formula; space group; system; functional; remark; result
AgAu4; I4/m; -; r2SCAN+rVV10; -; "elongation of the equilibrium shape 1; flatness of the equilibrium shape 1.01; mean surface energy of the equilibrium shape 1.284 J/m²; formation energy of a 5 nm particle 0.131 eV per atom; sphericity of the equilibrium shape 0.94"
BaGaGePt4; Cmmm, orthorhombic; -; r2SCAN+rVV10; -; energy of formation -0.68 eV per atom
zeta-N3Ti4; -; -; r2SCAN+rVV10; -; "density 5.22 g/cm³; energy above competing phases 20 meV/atom; cohesive energy 6.68 eV/atom; states at Fermi level 0.49 per eV per atom"
Ag3Ca3F18La2Sb; P3, trigonal; -; DFT-r2SCAN; -; bulk modulus 74 GPa
KSbO3-type Bi3Ir3O11; -; -; DFT-r2SCAN; -; energy of formation -1.10 eV per atom
CaLu2N4Zr; Cmmm, orthorhombic; -; DFT-r2SCAN; -; volume 13.3 Å³ per atom
stannite Cu2SiTe4Zn (001) surface; I-42m, tetragonal; -; the study of adsorption in HSE06 (starting from r2SCAN's structures); -; adsorption energy of S by HSE06 0.74 eV
KIn2Sb2; C2/m; -; r2SCAN+rVV10; -; "shear modulus 11 GPa; Young's modulus 30 GPa"
Bi3BrSe2; Cmmm, orthorhombic; -; r2SCAN+rVV10; -; net moment 0.00 μB per atom
RbS8Zr4; R-3m, rhombohedral; -; DFT-r2SCAN; -; energy of formation -1.84 eV per atom
CuO6Y3; P-1, triclinic; -; DFT-r2SCAN; -; "shear modulus 68 GPa; Young's modulus 178 GPa"
AgZn2BO4; I-42m; -; r2SCANh; -; net moment 0.00 μB per atom
Cu2S4SnTl2; Ibam, orthorhombic; -; DFT-r2SCAN; -; "density 6.31 g/cm³; energy above competing phases 35 meV/atom; cohesive energy 3.40 eV/atom"
CuHf; P4/nmm, tetragonal; spin-paired calculation; r2SCAN+rVV10; -; "density 12.19 g/cm³; cohesive energy 5.56 eV/atom; states at Fermi level 0.538 per eV per atom"
CsCl-type BePd; -; -; RPA on RPBE's orbitals, for r2SCAN's lowest face; -; surface energy by the RPA 2.08 J/m²
HfZr5N5; C2/m; -; DFT-PBEsol; -; "mean surface energy of the equilibrium shape 1.74 J/m²; share of the equilibrium shape on its main form of face 33 %; flatness of the equilibrium shape 1.002; elongation of the equilibrium shape 1; sphericity of the equilibrium shape 0.81; formation energy of a 5 nm particle -1.586 eV per atom"
Ba2Cu2Ga (0001) surface; R-3m, rhombohedral; -; DFT-r2SCAN; on (0001), next to Ba; "barrier to splitting adsorbed H2 in r2SCAN 0.06 eV; energy of H2's fragments side by side in r2SCAN -1.40 eV; transition-state energy for splitting H2 in r2SCAN -0.05 eV"
AlW2; P-3m1, trigonal; -; DFT-r2SCAN; -; net moment 0.00 μB per atom
PaZr2 (11-22) surface; P-6m2, hexagonal; -; r2SCAN+rVV10; -; work function 3.73 eV
ε-O5PV (010) surface; Cc, monoclinic; slab: large; the study of adsorption in HSE06+D4 (starting from r2SCAN's structures); -; adsorption energy of H2O by HSE06+D4 -1.82 eV
FeGa2Mn; I4/mmm, tetragonal; -; DFT-r2SCAN; -; net moment 0.00 μB per atom
O16RuSn7; C2, monoclinic; -; r2SCANh; -; theoretical band gap 1.61 eV
Y4C7; P21/c; -; DFT-r2SCAN; -; theoretical band gap 0.00 eV
CdMg2Se2Te; Cmc21, orthorhombic; -; NEVPT2; -; "energy of Co²⁺'s ⁴T1(F) band 0.671 eV; energy of Co²⁺'s ⁴T1(P) band 2.26 eV"
AsO4V; Pbcn, orthorhombic; -; DFT-r2SCAN; -; net moment 0.00 μB per atom
SiTe2; Fdd2; (110) surface; band alignment in G0W0 (on r2SCAN's bands); -; "ionisation energy by G0W0 6.20 eV; electron affinity by G0W0 4.06 eV; margin for making hydrogen at pH 7 by G0W0 -0.04 eV; margin for making oxygen at pH 7 by G0W0 0.95 eV; limiting margin for splitting neutral water by G0W0 at the most stable face -0.04 eV"
Ho2MgTe4; Fd-3m, cubic; -; r2SCAN+rVV10; -; energy of formation -1.47 eV per atom
AgAlHg2Se4; I-42m, tetragonal; Co_i center; r2SCAN+rVV10, against HSE06's band edges; -; defect's deepest level, from the nearer band edge 0.06 eV
tetragonal Ba2CoO7Si2; -; -; r2SCANh; -; "largest atomic moment 2.52 μB; magnetisation 0.00 T; lead of parallel spins over the best other order -3 meV per magnetic atom"
Cs2Te3; Cmc21, orthorhombic; -; r2SCAN+rVV10; -; "density 4.81 g/cm³; energy above competing phases -16 meV/atom; cohesive energy 2.72 eV/atom"
N4Ta2Y; Cmcm, orthorhombic; Ag as a dilute alloying solute; DFT-r2SCAN; -; "heat of solution of Ag 1.87 eV; heat of solution of Ag at saturation 1.87 eV; change of volume by one atom of Ag 0.8 Å³"
O7TiV2; Pa-3, cubic; -; r2SCAN+U; -; bulk modulus 68 GPa